Calculated properties

According to LDA, Cu2NiSn (Pm) has a shortest Ni–neighbor distance in the first coordination shell of 2.522 Å and a distance from nickel to the furthest atom in its first coordination sphere of 2.802 Å.

At the PBE level, HfSiC2 (P63mc) shows an atomic volume of 13.3 Å^3/atom.

At the r2SCAN level, Hf3 Ni2 Si3 (Cmcm, orthorhombic) shows a mean density of states in a window of roughly ±0.4 eV centred on EF of 0.457 states/eV per atom.

At the PBEsol level, rock-salt NbC (Fm-3m) (-1.6% biaxial strain in the (001) plane) (remark: without LO-TO splitting) shows a highest phonon wavenumber at q = 0 (without LO–TO splitting) of 597 1/cm. Experiment gives unstrained NbC (Fm-3m) a zone-centre TO phonon of 17 THz (zone-centre optical mode, TO and LO not distinguished).

According to PBEsol, Cr1 Hf1 N3 Ti1 (P3m1, trigonal) has a lattice constant a of 3.064 Å, a lattice constant c of 7.173 Å, a density of 9.124 g/cm^3 and a mean nearest-neighbour distance of 2.111 Å.

According to PBEsol, Sn1 Te1 (R-3m, rhombohedral) (on the lattice of GeTe) has a bulk modulus B0 of 93 GPa. As measured, unstrained Sn1 Te1 (cubic, Fm-3m) has a bulk modulus of 45.7 GPa (single crystal, 80 K, from single-crystal elastic constants).

According to CHGNet 0.3.0 (machine-learned potential), Al7 Ga1 N8 (P3m1, trigonal) has an atomic volume of 10.7 Å^3/atom.

At the CHGNet 0.3.0 (machine-learned potential) level, Al1 Bi4 Cd1 Sr2 (I-4m2, tetragonal) (-4.5% biaxial strain in the (001) plane) (remark: doubtful: it relaxed to a cell whose proportions differ from the given one's by over 8%) shows a strain energy of 22.45 meV/atom and a mean in-plane normal stress in the tension-positive convention of -3.149 GPa.

According to PBEsol, HfZr3O8 (P-4m2) (+2.4% uniaxial strain along [110], other dimensions held) has a calculated minimum direct band gap of 4.051 eV.

According to r2SCAN0, Co1 Si1 V1 (F-43m, cubic) (remark: doubtful: the run may have ended in a false, metastable or unconverged electronic or spin state) has a calculated band-gap energy of 2.43 eV.

According to PBE, Cu1 Ga1 Se1 Te1 (Cc, monoclinic) (+2% biaxial strain in the (100) plane) has a distance from copper to the furthest atom in its first coordination sphere of 2.618 Å and an εzz (z normal to the (100) plane) of -1.175 %.

According to PBEsol, Al8 B1 Si5 (R-3m, rhombohedral) has an enthalpy of formation of 0.28 eV atom⁻¹.

At the revPBE level, a 2D sheet of Co1 Ni1 Se1 Te1 (remark: doubtful) shows an E_vac − EF of 4.24 eV.

At the PBE+U level, Ba2 Co1 O5 Sc1 (Imma, orthorhombic) shows an atomic volume of 15.5 Å^3/atom.

According to r2SCAN, Pb2 Se1 Te1 (Pm, monoclinic) (+3% biaxial strain in the (010) plane, other dimensions held) has an electron effective mass m* of 0.26 mₑ.

At the PBE level, Ag2PdSn (Pm) (-3% uniaxial strain along [001]) shows a mean density of states in a window of roughly ±0.2 eV centred on EF of 0.344 states/eV per atom, a strain energy of 4.508 meV/atom and a tension-positive uniaxial stress of -2.767 GPa.